Simulation summary

r²SCAN predicts that rhombohedral KPdF₆ in R3̄m has a density of states at the Fermi level of 0.48 per eV per atom.
r²SCAN predicts that tetragonal Fe₃Pd₂ in P4/mmm has an ε2^inter(3 eV) of 14 and an ε2^inter(5 eV) of 6.0.